DFT results

[ωB97X-D3(BJ)] the product complex of the gas-phase ligand exchange WH3Cl3 + AlH3 → WH4Cl2 + AlH2Cl, singlet: W-Cl internuclear distance for the bond broken in going from reactants to products = 4.14 Å, Mayer bond order of the W–Cl bond broken in the reaction = 0.00, Al-H internuclear distance for the bond broken in going from reactants to products = 3.07 Å, Mayer bond order of the Al–H bond broken in the reaction = 0.00, tungsten–hydrogen distance for the bond that the reaction forms = 1.67 Å, Mayer bond order of the new W–H bond made by the reaction = 0.91
[ωB97X-D3(BJ)] entrance-channel complex of the gas-phase W(CH3O)Cl4 + CH3OH → W(CH3O)2Cl3 + HCl protolysis, total electron spin 1/2: W-Cl internuclear distance for the bond broken in going from reactants to products = 2.35 Å, Mayer bond order of the W–Cl bond broken in the reaction = 0.93, H-O internuclear distance for the bond broken in going from reactants to products = 0.97 Å, Mayer bond order of the H–O bond broken in the reaction = 0.91, tungsten–oxygen distance for the bond that the reaction forms = 2.20 Å, Mayer bond order of the new W–O bond made by the reaction = 0.42
[ωB97X-D3(BJ)] vapor-phase conversion of WO2Cl2 and BBr3 into WO2BrCl and BBr2Cl by exchange of ligands: W–Cl bond distance (reacting bond, first reactant) = 2.25 Å, Mayer bond order of the first reactant's reacting tungsten–chlorine bond = 1.09, Hirshfeld partial charge on the W atom of the first reactant = 0.78 e, d(B–Br) of the reacting bond in the second reactant = 1.89 Å, B-Br Mayer BO (reacting bond, reactant 2) = 1.38, Hirshfeld atomic charge q(B) in the second reactant = 0.09 e